According to HSE06, trigonal BAl₃P₃As (P3m1, #156) has a computed electronic band gap of 1.3 eV.

At the PBEsol level, orthorhombic Zn₃Mg₂S₅ (Imm2, #44) shows a cell volume per atom of 20 A^3/atom.

At the MACE-MPA-0 (machine-learned potential) level, tetragonal Al₂VZr (P4/mmm, #123) shows a wavenumber of the lowest-lying optical phonon at the Brillouin zone centre (negative if imaginary) of 136.6 cm^-1.

At the r2SCAN level, tetragonal AgIn₃Au₂ (P-4m2, #115) shows a ρλ figure of merit for c-axis transport of 12.40 10⁻¹⁶ Ω m².

According to PBEsol, orthorhombic AlGa₄P₃As₂ (Imm2, #44) (remark: doubtful) has an electron band mass of 0.34 m_e.

According to r2SCAN, monoclinic Be₄Li₂NaKSb₂P₂ (Cm, #8) (remark: doubtful) has a mean high-frequency relative permittivity of 8.176 and a directionally averaged long-wavelength refractive index of 2.859.

At the PBEsol level, Cs2RbNi3H9 (R-3m) shows a cell volume per atom of 12 A^3/atom.

According to r2SCAN, Li2ZnI4 (Cmmm) has a computed electronic band gap of 2.3 eV.